Within r2SCAN, the (102) surface of Cs2Se2S [Pmc21] is found to have a surface energy per unit area of 0.1 J/m².
Within PBEsol, the (001) surface of Os4AlSi3 [P4/mmm] is found to have a surface energy per unit area of 2.5 J/m².
Within r2SCAN, a Na₂Cd₃SnO₆(102) slab [Fddd, No. 70] is found to have a surface energy per unit area of 0.9 J/m².
a SiO₂(001) slab [P4̄, No. 81] was studied in PBEsol (remark: may be polar), where its surface energy per unit area equals 1.3 J/m². As measured, SiO2 (amorphous) has a mean surface energy of 0.27 J/m² (surface enthalpy).
a MgHgSi₂As₄(101) slab [I4̄, No. 82] was studied in r2SCAN (remark: may be polar), where its surface energy per unit area equals 0.8 J/m².
The (100) surface of Cs5RbIn2Bi2As2 [C2/m] was studied in r2SCAN+rVV10, where its surface energy per unit area equals 0.2 J/m².
an YInO₃(101̄4) slab [R3̄, No. 148] was studied in r2SCAN+rVV10, where its surface energy per unit area equals 1.6 J/m².
The (001) surface of ZrTe3 [P21/m] was studied in r2SCAN+D4, where its surface energy per unit area equals 0.1 J/m².